Calculated properties

Pt₂GeSn (Pmma) by DFT-HSE06 (remark: doubtful: it includes the strain energy of another functional's geometry) -> energy difference ΔE with respect to the Pmmn ordered configuration 51.62 meV atom⁻¹
Mg₂SSe (Fmmm) by rSCAN (remark: doubtful: it includes the strain energy of another functional's geometry) -> energy difference ΔE with respect to the Pmmn ordered configuration 0.141 meV atom⁻¹
NbMoSe₄ (Pmma) by HSE12 (remark: doubtful: it includes the strain energy of another functional's geometry) -> energy difference ΔE with respect to the Pmmn ordered configuration 0.186 meV atom⁻¹